Simulation summary

ordered Ta0.25Nb0.75Se2 in P3m1, neutral Se self-interstitial (Se_i), 36-atom cell by PBE+D3(BJ) => electronic DOS in a window of about ±0.4 eV centered on the Fermi energy 0.575 states/eV per atom
FeB-type TiSi, Sb atom occupying a Si lattice site (Sb_Si), 1 in 16 by r²SCAN => electronic DOS in a window of about ±0.4 eV centered on the Fermi energy 0.401 states/eV per atom
AuCr2GaO4 (gold chromium gallium oxide) in C2/m, Rh atom occupying a Cr lattice site (Rh_Cr), under -1% of biaxial strain in the (001) plane (on the ordered crystal's own axes), 12.5% Rh by PBEsol (remark: not the ground state) => electronic DOS in a window of about ±0.4 eV centered on the Fermi energy 0.243 states/eV per atom, near-EF spin polarization 25.16 %, net μ_spin per cell 20.09 μB, highest spin moment of any atom 2.265 μB
TiIrO4 in Cmmm, F substituting for O (next to 2 Ir and 1 Ti), 1 in 16 by r2SCAN+SOC => electronic DOS in a window of about ±0.4 eV centered on the Fermi energy 0.320 states/eV per atom
Pt3PdSi4 (platinum palladium silicide) in Pm, Ge atom occupying a Si lattice site (Ge_Si) (site 3 of 4), 1 in 16 by r²SCAN => electronic DOS in a window of about ±0.4 eV centered on the Fermi energy 0.229 states/eV per atom
TiCrB4 in P6/mmm, Mg substituting for Ti, 1 in 4 by r²SCAN => electronic DOS in a window of about ±0.4 eV centered on the Fermi energy 0.348 states/eV per atom, near-EF spin polarization 45.36 %, net μ_spin per cell 7.636 μB, highest spin moment of any atom 2.214 μB
C1 Cr1 Hf2 N2 in P3m1 by PBEsol => electronic DOS in a window of about ±0.4 eV centered on the Fermi energy 0.246 states/eV per atom, near-EF spin polarization -8.74 %, highest spin moment of any atom 1.780 μB
ordered Ba0.5Sr0.5NbO3 in Fm-3m, La atom occupying a Sr lattice site (La_Sr), 1 in 4 by PBE (remark: doubtful) => electronic DOS in a window of about ±0.4 eV centered on the Fermi energy 0.313 states/eV per atom
Ta2Mo2CN in I-4m2, W substituting for Mo, 1 in 10 by r²SCAN => electronic DOS in a window of about ±0.4 eV centered on the Fermi energy 0.421 states/eV per atom
TiGaAl intermetallic in I-4m2, Zn atom occupying an Al lattice site (Zn_Al) (next to 8 Al and 4 Ti), 1 in 8 by PBE => electronic DOS in a window of about ±0.4 eV centered on the Fermi energy 0.433 states/eV per atom
Hf1 N6 Nb1 Ti2 Zr2 in Amm2 by RPBE => electronic DOS in a window of about ±0.4 eV centered on the Fermi energy 0.417 states/eV per atom, mixing enthalpy with respect to I4mm HfZrTiN3 and I4mm NbZrTiN3 4.068 meV atom⁻¹
TaNbN in P31m by r²SCAN => electronic DOS in a window of about ±0.4 eV centered on the Fermi energy 0.378 states/eV per atom
WMo2VS8 (tungsten molybdenum vanadium sulfide) in Cm by PBE+D3(BJ) => electronic DOS in a window of about ±0.4 eV centered on the Fermi energy 0.243 states/eV per atom
ordered InSbSe0.5Te2.5 in Cm, Bi atom occupying a Te lattice site (Bi_Te) (site 4 of 5), 10% Bi by r2SCAN+D3(BJ) => electronic DOS in a window of about ±0.4 eV centered on the Fermi energy 0.300 states/eV per atom
Pd1 Sb1 Se1 in P213 by revTPSS => electronic DOS in a window of about ±0.4 eV centered on the Fermi energy 0.411 states/eV per atom
fluorite-type ScH2, O atom occupying a H lattice site (O_H), 12.5% O by LDA => electronic DOS in a window of about ±0.4 eV centered on the Fermi energy 0.319 states/eV per atom